{"compound": "HfCuAl2", "space_group": "P4/mmm", "method": "revTPSS", "formation energy [eV per atom]": -0.36}